First-principles data

Task: estimate the r²SCAN on r²SCAN+rVV10 geometries result for a Co atom (in C5H5Co; bonded to 5 C, and to 3 Ru of the surface) of the adsorbed product of the step Co(C5H5)(CO)* → Co(C5H5)* + CO* (earlier: CoCp(CO)2 dissociates at its bond to CO) on bare Ru(0001) slab (coverage 0.99 × 10¹⁴ cm⁻²) (remark: not fully relaxed in its magnetic state; may be in another magnetic state; the product may have lower forms).
Answer: Bader effective charge of cobalt in the ground state 0.29 e, QTAIM charge of Co in the presence of the core hole, including the hole's charge 0.19 e and ΔN_Bader of the adsorbate (core-hole state minus ground state, overestimates charge transfer) 1.06

Task: estimate the r²SCAN on r²SCAN+rVV10 geometries result for one NH3 molecule in amorphous SiO2 with one OH group to six Si (modelled as Si36O75H6) (at one cell's bottleneck, in a ring of 11 Si and 11 O atoms, centred 2.04 Å from the nearest atom of the undisturbed glass, closest contact H to O 2.18 Å) (remark: not checked against measurements; the glass is a bond-switching model; one of the path's saddles is unconfirmed, so the barrier may be too low; a lower path may be missing).
Answer: permeation barrier (highest point on the lowest-barrier path through the glass, relative to the free gas) 0.10 eV and diffusion activation energy ED (maximum along the most favourable pathway through the glass, measured from the most stable site) 0.74 eV

Task: estimate the HSE06 ΔSCF on r²SCAN geometries result for Ge on Si's site next to N on Si's site in diamond cubic Si in Fd-3m (charge -1, atom: N with 3 Si at 1.83 Å, part of the defect) (remark: such values missed their lab check; one k-point can split like atoms by about 0.3 eV).
Answer: N 1s XPS chemical shift vs. N on the Si site (q = -1) 0.00 eV

Task: estimate the r²SCAN+rVV10 result for one N2 molecule on free-standing graphene with a divacancy whose 4 rim atoms are replaced by O (at the bottom of the physisorption potential well).
Answer: N-N bond length in the molecule 1.099 Å, maximum atomic displacement Δr_max within the membrane 0.03 Å and net magnetic moment 0.00 Bohr magnetons

Task: estimate the ωB97X-D3(BJ) result for gaseous AlI3⁻ (doublet, anion of: aluminium triiodide).
Answer: zero-point energy EZP 0.070 eV

Task: estimate the r²SCAN on PBEsol geometries result for antisite disorder in Al3Lu in Pm-3m (long-range order parameter 0.00, where 1 is ordered and 0 random) (remark: the lattice partly rebuilt itself on relaxing; a cell changed shape, which a film might not allow).
Answer: rough proportion of the projected density of states (PDOS) at the Fermi energy due to lutetium 69 % and rough proportion of the projected density of states (PDOS) at the Fermi energy due to aluminum 31 %

Task: estimate the harmonic transition-state theory on RPBE//rev-vdW-DF2 result for SiHCl₂* dissociation to SiCl₂* + H* on the Ti₅Si₃(0001) surface exposing both Si and Ti (remark: the program warned about an electronic state).
Answer: log10 of the forward rate constant in s⁻¹ at 200 °C 9.0, log10 of the forward rate constant in s⁻¹ at 300 °C 9.7 and log10 of the forward rate constant in s⁻¹ at 400 °C 10.2

Q: What does PBEsol on rescaled r²SCAN geometries give for tungsten disilicide (WSi₂) in I4/mmm (remark: not checked against measurements)?
A: The area-normalised bulk conductance in the ballistic limit ([010] direction, 300 K) is 0.136 ×10¹⁵ S/m².

Q: What does r2SCAN give for a substitutional F impurity at the O site neighboring a substitutional Zr impurity at the Si site in α-quartz silica (defect charge of -1) (remark: such values missed their lab check)?
A: The O 1s core-electron binding energy shift ΔCEBE referenced to defect-free bulk (initial-state model, mean of 2 atoms at a distance of 3.4 Å from the defect centre) is -0.81 eV, the Si 2p EB(defective) − EB(pristine) in the initial-state picture for an atom 3.4 Å from the defect centre is -0.69 eV, the initial-state O 1s core-level binding-energy shift relative to the perfect crystal (single atom 3.5 Å from the defect center, lower value of the 2 inequivalent sites at that distance) is -1.33 eV, the initial-state O 1s core-level binding energy shift relative to the pristine crystal for an atom 3.5 Å from the defect center (higher value of 2 inequivalent site types at that distance) is -1.17 eV, the O 1s EB(defective) − EB(pristine) in the initial-state picture for an atom 3.6 Å from the defect centre is -0.85 eV and the Si 2p EB(defective) − EB(pristine) in the initial-state picture for an atom 3.9 Å from the defect centre is -0.68 eV.

Task: estimate the RPBE ΔSCF on r²SCAN+rVV10 geometries result for an F atom (bonded to 2 Al of the surface) of reacted SF6 (split into F3S (on Ru), 2 × F (on Al and Ru) and F (on Al)) on pristine RuAl (110) facet (coverage 1.00 × 10¹⁴ cm⁻²) (remark: its lab check passed, but had no case like this; other products may be lower).
Answer: Fermi-referenced F 1s XPS binding energy calibrated to a single measured peak 684.70 eV

Q: What does r²SCAN-D4//ωB97X-D3(BJ) give for the gas-phase protolysis MoOCl4 + CH3CH(CH3)OH → MoO(CH3CH(CH3)O)Cl3 + HCl (remark: the same calculation in ωB97M-V missed its lab check on activation energies)?
A: The activation enthalpy at 298 K relative to the separated reactants on the singlet surface is -18.4 kJ/mol.

Task: estimate the HSE06-D3(BJ)//r²SCAN+rVV10 result for the reaction Zr* + 4 F* + 3 Hhfac(g) → Zr vacancy + ZrF(hfac)3(g) + 3 HF(g) at a top Zr atom (originally bonded to already come out onto the surface, 6.4 Å from its site, and has 6 F) on fluorinated monoclinic ZrO2(-111), with 18.0 F per nm² (in a rebuilt form of the surface, 1.33 nm² cell) (remark: r2SCAN+rVV10 missed its lab check on which materials etch; the surface has many rebuilt forms, and lower ones may exist; the surface is metastable, as it has a lower form).
Answer: ΔE_rxn per atom removed (overall reaction) 2.08 eV

Q: What does ωB97M-V//ωB97X-D3(BJ) give for the gas-phase dissociation GeH2(OH)2⁻ → GeH(OH)2 + H⁻ (remark: not checked against measurements; the ion is at best metastable)?
A: The dissociation energy (T = 0 K) is 2.10 eV.

Task: estimate the r²SCAN with HSE06 band edges result for a substitutional Hf impurity at the Si site in sinoite (disilicon dinitride oxide) (using elemental reference phases for the atomic chemical potentials) (remark: not converged with the cell's size; not checked against measurements).
Answer: formation energy ΔEf with the Fermi level at the center of the bandgap 0.25 eV and equilibrium charge state for a mid-gap Fermi level 0.00 e

Task: estimate the rev-vdW-DF2 result for surface-bound SiI₃OH on silicon-terminated Mo₅Si₃(110) (remark: this method missed its lab check on binding energies).
Answer: adsorption Gibbs free energy ΔG_ads(T, p) at T = 200 °C and p = 10 Pa, harmonic approximation 0.41 eV, adsorption Gibbs free energy ΔG_ads(T, p) at T = 300 °C and p = 10 Pa, harmonic approximation 0.70 eV and adsorption Gibbs free energy ΔG_ads(T, p) at T = 400 °C and p = 10 Pa, harmonic approximation 0.99 eV

Task: estimate the r²SCAN+rVV10//rev-vdW-DF2 result for CH3CH adsorbed on Ir(211) (remark: the same calculation in rev-vdW-DF2 missed its lab check).
Answer: formation energy w.r.t. CH₄(g) + H₂(g) 0.56 eV

Q: What does r²SCAN-D4//PBE0-D3(BJ) give for the gas-phase reaction Nb(NEt2)5 + H2O → Nb(NEt2)4(OH) + HNEt2 (remark: not checked against measurements; the barrier from the reactants' complex may be much higher)?
A: The enthalpy of activation at 298 K (one step, relative to separated reactants) is -3.1 kJ/mol.

Q: What does HSE06 give for C on Al's site in alpha-Al2O3 in R-3c (remark: this method missed its lab check on levels)?
A: The zero-phonon line (ZPL) for hole capture at q = 0 is 4.75 eV, the Franck–Condon shift for hole capture at charge 0 is 2.20 eV, the average phonon energy for hole capture in charge state 0 is 94 meV, the lower bound on the Huang–Rhys factor S for hole capture in charge state 0 is 23.5, the classical energy barrier for hole capture by multiphonon emission at charge 0 is 0.74 eV and the peak photon energy emitted if hole capture by the 0 charge state is radiative is 2.55 eV.

Q: What does r²SCAN+rVV10 give for a pseudomorphic W film on Pd(110) (2 ML film) (remark: the slab's magnetism may be an artefact)?
A: The work function, φ is 4.37 eV, the shortest interfacial bond length to substrate Pd is 2.71 Å, the Bader charge per atom in the first layer is 0.48 e, the magnitude of the Hirshfeld spin moment per top-layer atom is 0.19 Bohr magnetons and the d-band center (εd) of the topmost layer relative to EF is 0.23 eV.

Task: estimate the r²SCAN ΔSCF on r²SCAN+rVV10 geometries result for a Si atom (bonded to 3 H and N; one of 3 alike) of intact adsorbed trisilylamine on bare CoSi₂(111) slab whose topmost trilayer is Si–Co–Si (coverage 0.91 × 10¹⁴ cm⁻²) (remark: its lab check passed, but had no case like this; at best metastable, as a reacted form is lower).
Answer: Fermi-referenced Si 2p3/2 XPS binding energy calibrated to a single measured peak 101.16 eV, Si 2p3/2 binding energy shift relative to the substrate peak 1.77 eV, initial-state component of the Si 2p3/2 binding energy shift with respect to the substrate line 0.38 eV and final-state (screening) contribution to the Si 2p3/2 binding energy shift from the substrate line 1.39 eV

Q: What does LDA give for rutile-type TiO₂ with 2 substitutional Sc on the Ti sublattice and 1 vacancy on the O sublattice per 8-formula-unit cell (lowest-energy config. found, fully strained (101) epi film on MoO₂, SG P1, ideal rutile a, b, c axes) (remark: not checked against measurements)?
A: The length of lattice vector a is 4.581 Å, the lattice parameter b is 4.817 Å, the c-axis lattice constant is 2.997 Å, the volume per formula unit is 32.98 Å^3 and the largest deviation of α, β or γ from 90° is 3.7 °.

Q: What does DD-RSH-CAM give for an interstitial Au atom in cubic yttrium oxide in Ia3̄ (remark: a lower state may be missing; spin-orbit coupling matters here, and is left out; the carriers may be the host's own; less sure for a partly filled d or f shell; the host's gap may be too wide; this method missed its lab check)?
A: The E(+1/+3) - E_VBM is 2.19 eV and the E_CBM - E(+1/+3) is 4.89 eV.

Q: What does r²SCAN+rVV10 give for the reaction Si-CH3 + HCl → Si-Cl + CH4 of one molecule with one Si-CH3 bond in hydrogenated amorphous silicon carbonitride (SiCN:H) with 39% H (modelled as Si36N22C28H54) (at one 1.87 Å bond picked as typical, with the attacked Si bonded to 1 H and 3 C, and the leaving C to 3 H and 1 Si at angles of 105°, 113° and 114° to the bond) (remark: the glass is a bond-switching model; the highest of 2 saddles; a higher saddle may lie on the way)?
A: The zero-point energy correction to the transition-state energy relative to the free gas and the empty glass is 0.00 eV.

Task: estimate the LAK on r²SCAN geometries result for an O atom (bonded to 2 In and 2 Zn; 2.75 Å from the defect) at an O vacancy holding one H (charge -1; as H on metal; the missing O was bonded to 4 In; nearest metals In at 1.9 Å, In at 2.2 Å, In at 2.3 Å, In at 2.7 Å and Zn at 2.9 Å) in amorphous In-Zn-O with In:Zn = 1:2 (remark: such values missed their lab check; a learned potential made the glass; it may ionize in a larger cell; metals trap two of the electrons, and in HSE06 such forms are almost never as stable as charge +1).
Answer: oxygen-17 quadrupolar coupling C_Q 0.89 MHz

Task: estimate the r²SCAN + a Boltzmann size-effect model result for YNi₂Si₂ in I4/mmm ((101) surface orientation, [010] transport direction, no grain boundaries, purely diffuse surface scattering) (remark: not checked against measurements; its bulk resistivity comes from a calculation that missed its lab check).
Answer: 295 K resistivity of a square nanowire, 5 nm × 5 nm cross-section 48.3 μΩ·cm, 295 K resistivity of a square nanowire, 10 nm × 10 nm cross-section 34.5 μΩ·cm and 295 K resistivity of a square nanowire, 20 nm × 20 nm cross-section 27.5 μΩ·cm

Q: What does ωB97X-D3(BJ) give for gaseous AsO2Br⁻ (doublet, anion of: bromodioxoarsenic)?
A: The zero-point energy EZP is 0.169 eV.

Q: What does r²SCAN+rVV10 give for polar orthorhombic (Pca21) Hf₀.₅Zr₀.₅O₂ with B on 12.5% of the cation sites and compensating vacancies on 3.12% of the O sites (zero external stress, random alloy modelled by one Hf₁₄Zr₁₄B₄O₆₂ SQS)?
A: The Q_Bader(B), mean is 2.42 e, the Q_Bader(Hf), mean is 2.73 e, the Q_Bader(Zr), mean is 2.68 e and the Q_Bader(O), mean is -1.38 e.

Task: estimate the r²SCAN on PBEsol geometries result for a random distribution of interstitial oxygen in Ru₂Al₃ in I4/mmm (3.0 for every 100 atomic sites of the perfect crystal).
Answer: electronic density of states at the Fermi energy, N(EF) 0.24 states/(eV atom)

Task: estimate the rev-vdW-DF2 result for the band of the umbrella of SiH3 bonded to N (mixed with the antisymmetric deformation of SiH3 bonded to N; one mode per cell) at the reacting site after the step N-H* + SiH3(NiPr2) → N-SiH3* + HNiPr2 on β-Si3N4(0001) with 6.0 NH2 and 6.0 NH per nm² (1.5 nm² cell) (remark: such values missed their lab check in r2SCAN+rVV10; the product may have lower forms).
Answer: harmonic vibrational frequency 964 1/cm

Q: What does HSE06 give for a substitutional P impurity at the Si site neighboring an interstitial H atom in 4H-silicon carbide (energetically preferred configuration in each charge state) (remark: the pair may not be bound; its two charges lie on unlike sites or axes; it may have changed its form; not checked against measurements)?
A: The Fermi level above EV at which the stable charge state changes between +2 and 0, with +2% biaxial strain in the (001) plane is 1.264 eV.

Q: What does ωB97M-V//PBE0-D3(BJ) give for the gas-phase reaction In(OiPr)3 → InH(OiPr)2 + Me2CO (remark: not checked against measurements)?
A: The HTS − H_reactants at 298 K, single step is 118.8 kJ/mol, the ΔG‡ (298 K, 1 bar), one step is 115 kJ/mol, the ΔG‡ (500 K, 1 bar), one step is 112 kJ/mol and the ΔG‡ (700 K, 1 bar), one step is 107 kJ/mol.

Task: estimate the rev-vdW-DF2 result for inward transport of atomic oxygen at the TaSi₂ (101̄2) facet terminated by silicon (1.0 O atoms/nm², from the lowest-energy site within 2.15 Å below the surface to the lowest-energy site at a depth of 2.15–4.3 Å) (remark: not checked against measurements).
Answer: overall classical barrier height (ZPE excluded) 0.79 eV, ΔZPE‡ -0.01 eV and rate prefactor ν at 300 °C 4.9e+12 s⁻¹